Q: What does PET-OMAD-S (machine-learned potential) give for Mg2CdZnSeS3 in Cm?
A: The shear modulus (Hill average) is 18.85 GPa, the Young's modulus (Hill average) is 51.04 GPa, the highest zone-centre vibration of the computed cell is 342.1 cm⁻¹, the energy of mixing from Mg2CdZnSe4 and Mg2CdZnS4 in the I-42m structure is 3.693 meV/atom, the Poisson's ratio (Hill average) is 0.354 and the longitudinal speed of sound in a polycrystal is 4.796 km/s.

Task: estimate the hybrid DFT (HSE06) result for Sn₂AsSe in R3̄m (remark: without LO-TO splitting).
Answer: top optical phonon 149 cm-1

Q: What does DFT (PBEsol) give for InGaN2 in P3m1 (at 3 GPa)?
A: The lowest optical phonon at the zone centre (negative if imaginary) is 102.7 cm⁻¹, the mean lattice thermal conductivity at 300 K is 86.19 W/(m K), the lattice thermal conductivity across the c axis at 300 K is 93.41 W/(m K), the lattice thermal conductivity along the c axis at 300 K is 71.73 W/(m K) and the mean lattice thermal conductivity at 300 K with a single isotope of each element is 90.64 W/(m K).

Q: What does DFT (r2SCAN) give for AgLuFr₂Br₆ in Fm3̄m (+0.75% uniaxial strain along [110])?
A: The density is 5.668 g/cm³, the mean distance to the nearest neighbour is 2.997 Å, the shortest distance from Ag to its first shell of neighbours is 2.854 Å, the longest distance from Ag to its first shell of neighbours is 2.881 Å and the mean transverse strain is -0.246 %.

Q: What does DFT (r2SCAN) give for Ta2Nb2CN in P3m1 (+2% biaxial strain in the (0001) plane) (remark: without LO-TO splitting)?
A: The top optical phonon is 610 cm-1.

Q: What does LDA+SOC give for PtRhRu₄ in P6̄m2?
A: The volume is 13.4 Å³/atom.

Task: estimate the DFT (PBEsol) result for AlZnMoTi in Pmmm.
Answer: bulk modulus 157 GPa

Task: estimate the DFT (r2SCAN) result for Ge₅SSe₃Te in R3m.
Answer: hole mass (harmonic mean over directions) 0.415 m_e

Q: What does DFT (PBEsol) give for KNaMg2Bi2 in P4mm?
A: The bulk modulus is 22 GPa.

Q: What does hybrid DFT (HSE06) give for Li2TlPO4 in I-42m (-1% uniaxial strain along [100])?
A: The computed band gap is 4.48 eV.

Q: What does DFT (PBEsol) give for Ba2LuPO6 in Fm-3m (on the lattice of Ba2LuSbO6)?
A: The computed band gap is 2.78 eV.

Q: What does r2SCAN+SOC give for Co₄LuY₃ in Cm (at 7.5 GPa)?
A: The volume is 18.1 Å³/atom.

Q: What does hybrid DFT (HSE06) give for Ag2Al2SeS3 in C2?
A: The computed band gap is 2.90 eV.

Q: What does PET-OMat-S (machine-learned potential) give for Al₂NiAgTi₂ in P6̄m2?
A: The lowest optical phonon at the zone centre (negative if imaginary) is 84.20 cm⁻¹.

Q: What does PBEsol+DMFT give for ZnCo₄ in I4/m (at 16 GPa)?
A: The largest lasting moment of a d shell in the paramagnet is 0.621 μB, the largest instantaneous moment of a d shell is 1.530 μB and the mass enhancement of the quasiparticles is 2.037.

Task: estimate the DFT (LDA) result for Ga₂In₂SSe₃ in Pm (-1% biaxial strain in the (001) plane).
Answer: computed band gap 0.69 eV